- F3K3MoO3 (R3, #146): r2SCAN volume 17.0 Å³ per atom
- CuNiTi4 (P4/mmm, #123): r2SCAN volume 14.8 Å³ per atom
- Ba2ZnO2ClBr (I4mm): r2SCAN+D3(BJ)-ATM mean electron mass 0.39 electron masses
- ordered AlP0.5Sb0.5 (R3m, #160), at a pressure of 1 GPa: PET-MAD-S 1.6 (machine-learned potential) volume 24.4 Å³ per atom
- CoNb2 (I4/mcm, #140), +3% equibiaxial strain in (110), other strain components zero: r2SCAN+rVV10 density of states within about 0.2 eV of the Fermi level 0.945 states/eV per atom, energy relative to the unstrained cell 36.73 meV/atom, mean in-plane stress, positive in tension 11.89 GPa
- rock-salt gallium mononitride, -1% axial strain in the [001] direction: GFN1-xTB (tight binding) energy relative to the unstrained cell 0.646 meV/atom, uniaxial stress, positive in tension -1.922 GPa
- GaB2P3 (Imm2): PBEsol mean electron mass 0.32 electron masses
- FeRuSnZr (F-43m, #216), +2.4% [110] uniaxial strain, lateral dimensions fixed: rMS-RPBEl calculated band gap 0.23 eV